r2SCAN+rVV10 run on short-circuited TiN(111)/Pca2_1-HfO2(001)/TiN(111) heterostructure with each electrode terminated by its Ti plane, 8 cation planes thick, rock-salt TiN strained to fit the film, abrupt single-domain model, polarization counted from cubic fluorite, with 1/2 O added and 1/2 H added for each outermost cation at its top interface, polarized away from the top interface, at the interface that the polarization points toward (remark: not checked against measurements) finished: film–electrode spacing, measured from the outermost cations to the first electrode plane = 2.60 Å, out-of-plane buckling of the electrode's atomic layer adjacent to the film = 0.25 Å, Bader charge per unit area of the electrode half nearer the interface = 4.06 e/nm², average net Bader charge of the outermost O in the film = -1.34 e, Δz_max of the film's O beyond its outermost cations = 1.39 Å
r2SCAN+rVV10 run on tetragonal P42/nmc ZrO2 (100) film sandwiched between Ni(001) electrodes under short-circuit conditions, 8 cation planes thick, clamped to the polar phase's lattice, pseudocubic indices, fourfold axis in the plane along the polar phase's long axis, fcc Ni strained to fit the film, abrupt single-domain model, at the wider of its two interfaces (remark: not checked against measurements) finished: film–electrode spacing, measured from the outermost cations to the first electrode plane = 2.59 Å, out-of-plane buckling of the electrode's atomic layer adjacent to the film = 0.26 Å, Bader charge per unit area of the electrode half nearer the interface = 1.01 e/nm², mean magnetic moment in the electrode's first plane = 0.73 μB, average net Bader charge of the outermost O in the film = -1.25 e, Δz_max of the film's O beyond its outermost cations = 1.08 Å
r2SCAN+rVV10 run on shorted MIM structure with iridium-terminated IrAl(001) plates and a (001)-oriented P4mm PbZr0.5Ti0.5O3 insulator, 16 cation planes thick, ending in (Zr,Ti)O2 below and PbO above, ordered alloy, CsCl-type IrAl strained to fit the film, abrupt single-domain model, polarized away from the top interface, at the interface that the polarization points away from (remark: not checked against measurements; the electrode is strained by up to 5.7%) finished: film–electrode spacing, measured from the outermost cations to the first electrode plane = 2.53 Å, out-of-plane buckling of the electrode's atomic layer adjacent to the film = 0.14 Å, Bader charge per unit area of the electrode half nearer the interface = 0.77 e/nm², average net Bader charge of the outermost O in the film = -1.14 e, Δz_max of the film's O beyond its outermost cations = 0.49 Å
r2SCAN+rVV10 run on a shorted capacitor of polar (Pca21) Hf0.5Zr0.5O2 (001) between W(110) electrodes, 8 cation planes thick, ordered alloy, bcc W strained to fit the film, abrupt single-domain model, polarization counted from cubic fluorite, with Mo in place of the metal of the electrode's first plane at its top interface, polarized toward the top interface, at the interface that the polarization points toward (remark: not checked against measurements; the film reconstructed here) finished: film–electrode spacing, measured from the outermost cations to the first electrode plane = 2.56 Å, out-of-plane buckling of the electrode's atomic layer adjacent to the film = 0.29 Å, Bader charge per unit area of the electrode half nearer the interface = 0.29 e/nm², average net Bader charge of the outermost O in the film = -1.27 e, Δz_max of the film's O beyond its outermost cations = 0.86 Å
r2SCAN+rVV10 run on MFM capacitor at V = 0 (film: Pca21 ZrO2 (111), both electrodes: Ru (0001)), 8 cation planes thick, hcp Ru strained to fit the film, abrupt single-domain model, polarization counted from cubic fluorite, at the interface that the polarization points away from (remark: not checked against measurements) finished: film–electrode spacing, measured from the outermost cations to the first electrode plane = 2.89 Å, out-of-plane buckling of the electrode's atomic layer adjacent to the film = 0.16 Å, Bader charge per unit area of the electrode half nearer the interface = 1.38 e/nm², average net Bader charge of the outermost O in the film = -1.25 e, Δz_max of the film's O beyond its outermost cations = 0.98 Å
r2SCAN+rVV10 run on tetragonal P42/nmc ZrO2 (100) film sandwiched between Rh(110) electrodes under short-circuit conditions, 8 cation planes thick, clamped to the polar phase's lattice, pseudocubic indices, fourfold axis in the plane along the polar phase's long axis, fcc Rh strained to fit the film, abrupt single-domain model, at the narrower of its two interfaces (remark: not checked against measurements; the film reconstructed here) finished: film–electrode spacing, measured from the outermost cations to the first electrode plane = 2.72 Å, out-of-plane buckling of the electrode's atomic layer adjacent to the film = 0.33 Å, Bader charge per unit area of the electrode half nearer the interface = 0.13 e/nm², average net Bader charge of the outermost O in the film = -1.20 e, Δz_max of the film's O beyond its outermost cations = 1.01 Å
r2SCAN+rVV10 run on short-circuited TiN(111)/Pca2_1-Hf0.5Zr0.5O2(001)/TiN(111) heterostructure with each electrode terminated by its N plane, 10 cation planes thick, ordered alloy, rock-salt TiN strained to fit the film, abrupt single-domain model, polarization counted from cubic fluorite, at the interface that the polarization points away from (remark: not checked against measurements; an electrode reconstructed) finished: film–electrode spacing, measured from the outermost cations to the first electrode plane = 3.65 Å, out-of-plane buckling of the electrode's atomic layer adjacent to the film = 0.26 Å, Bader charge per unit area of the electrode half nearer the interface = 2.60 e/nm², average net Bader charge of the outermost O in the film = -1.28 e, Δz_max of the film's O beyond its outermost cations = 1.36 Å
r2SCAN+rVV10 run on MFM capacitor at V = 0 (film: Pca21 Hf0.5Zr0.5O2 (111), both electrodes: Ru (0001)), 6 cation planes thick, ordered alloy, hcp Ru strained to fit the film, abrupt single-domain model, polarization counted from cubic fluorite, with Mg in place of all the outermost cations and 1 O removed for each outermost cation at its top interface, polarized away from the top interface, at the interface that the polarization points toward (remark: not checked against measurements) finished: film–electrode spacing, measured from the outermost cations to the first electrode plane = 2.84 Å, out-of-plane buckling of the electrode's atomic layer adjacent to the film = 0.15 Å, Bader charge per unit area of the electrode half nearer the interface = -0.49 e/nm², average net Bader charge of the outermost O in the film = -1.28 e, Δz_max of the film's O beyond its outermost cations = 0.83 Å
r2SCAN+rVV10 run on a shorted capacitor of wurtzite ZnO (0001) between RuAl(110) electrodes, 8 cation planes thick, CsCl-type RuAl strained to fit the film, abrupt single-domain model, at the interface that the polarization points away from (remark: not checked against measurements; the electrode is strained by up to 6.2%; an electrode reconstructed) finished: film–electrode spacing, measured from the outermost cations to the first electrode plane = 2.79 Å, out-of-plane buckling of the electrode's atomic layer adjacent to the film = 1.18 Å, Bader charge per unit area of the electrode half nearer the interface = 6.03 e/nm², average net Bader charge of the outermost O in the film = -1.39 e, Δz_max of the film's O beyond its outermost cations = 0.69 Å
r2SCAN+rVV10 run on a shorted capacitor of polar (Pca21) ZrO2 (001) between Ti-ended TiN(111) electrodes, 8 cation planes thick, rock-salt TiN strained to fit the film, abrupt single-domain model, polarization counted from cubic fluorite, with 1/2 O removed and 1/2 N added for each outermost cation at its top interface, polarized away from the top interface, at the interface that the polarization points away from (remark: not checked against measurements) finished: film–electrode spacing, measured from the outermost cations to the first electrode plane = 2.77 Å, out-of-plane buckling of the electrode's atomic layer adjacent to the film = 0.14 Å, Bader charge per unit area of the electrode half nearer the interface = 6.67 e/nm², average net Bader charge of the outermost N in the film = -1.79 e, average net Bader charge of the outermost O in the film = -1.39 e, Δz_max of the film's N beyond its outermost cations = 1.51 Å
r2SCAN+rVV10 run on wurtzite Ga0.67Sc0.33N(0001) sandwiched between short-circuited W-terminated WN(0001) electrodes, 8 cation planes thick, ordered alloy with zigzag chains of the rarer cation, NiAs-type WN strained to fit the film, single domain, at the interface that the polarization points away from (remark: not checked against measurements; an interface reacted) finished: film–electrode spacing, measured from the outermost cations to the first electrode plane = 2.49 Å, out-of-plane buckling of the electrode's atomic layer adjacent to the film = 0.10 Å, Bader charge per unit area of the electrode half nearer the interface = 8.58 e/nm², average net Bader charge of the outermost N in the film = -1.44 e, Δz_max of the film's N beyond its outermost cations = 1.27 Å
r2SCAN+rVV10 run on a shorted capacitor of polar (Pca21) HfO2 (111) between Ru(0001) electrodes, 6 cation planes thick, hcp Ru strained to fit the film, abrupt single-domain model, polarization counted from cubic fluorite, with 1/2 O removed and 1/2 N added for each outermost cation at its top interface, polarized away from the top interface, at the interface that the polarization points away from (remark: not checked against measurements) finished: film–electrode spacing, measured from the outermost cations to the first electrode plane = 2.76 Å, out-of-plane buckling of the electrode's atomic layer adjacent to the film = 0.22 Å, Bader charge per unit area of the electrode half nearer the interface = 2.11 e/nm², average net Bader charge of the outermost N in the film = -1.30 e, average net Bader charge of the outermost O in the film = -1.28 e, Δz_max of the film's N beyond its outermost cations = 1.44 Å
r2SCAN+rVV10 run on MFM capacitor at 0 V (ferroelectric: tetragonal P4mm PbZr0.5Ti0.5O3 (001), both electrodes: Ir (001)), 17 cation planes thick, ending in (Zr,Ti)O2, ordered alloy, fcc Ir strained to fit the film, abrupt single-domain model, at the interface that the polarization points away from (remark: not checked against measurements) finished: film–electrode spacing, measured from the outermost cations to the first electrode plane = 2.29 Å, out-of-plane buckling of the electrode's atomic layer adjacent to the film = 0.00 Å, Bader charge per unit area of the electrode half nearer the interface = 1.49 e/nm², average net Bader charge of the outermost O in the film = -1.14 e, Δz_max of the film's O beyond its outermost cations = 0.25 Å
r2SCAN+rVV10 run on Pt(111)/wz-Al0.86B0.14N(0001)/Pt(111) heterostructure under short-circuit conditions, 8 cation planes thick, ordered alloy with zigzag chains of the rarer cation, fcc Pt strained to fit the film, abrupt single-domain model, at the interface the polarization points away from (remark: not checked against measurements; an electrode reconstructed) finished: film–electrode spacing, measured from the outermost cations to the first electrode plane = 2.63 Å, out-of-plane buckling of the electrode's atomic layer adjacent to the film = 0.52 Å, Bader charge per unit area of the electrode half nearer the interface = 1.22 e/nm², average net Bader charge of the outermost N in the film = -1.93 e, Δz_max of the film's N beyond its outermost cations = 0.58 Å
r2SCAN+rVV10 run on W(110)/wz-Al0.67Sc0.33N(0001)/W(110) heterostructure under short-circuit conditions, 10 cation planes thick, ordered alloy with zigzag chains of the rarer cation, bcc W strained to fit the film, abrupt single-domain model, at the interface that the polarization points away from (remark: not checked against measurements) finished: film–electrode spacing, measured from the outermost cations to the first electrode plane = 2.57 Å, out-of-plane buckling of the electrode's atomic layer adjacent to the film = 0.25 Å, Bader charge per unit area of the electrode half nearer the interface = 3.33 e/nm², average net Bader charge of the outermost N in the film = -2.01 e, Δz_max of the film's N beyond its outermost cations = 0.91 Å
r2SCAN+rVV10 run on Ag(111)/wz-ZnO(0001)/Ag(111) heterostructure under short-circuit conditions, 8 cation planes thick, fcc Ag strained to fit the film, abrupt single-domain model, at the interface that the polarization points toward (remark: not checked against measurements) finished: film–electrode spacing, measured from the outermost cations to the first electrode plane = 2.39 Å, out-of-plane buckling of the electrode's atomic layer adjacent to the film = 0.13 Å, Bader charge per unit area of the electrode half nearer the interface = -1.39 e/nm², average net Bader charge of the outermost O in the film = -1.25 e, Δz_max of the film's O beyond its outermost cations = -0.67 Å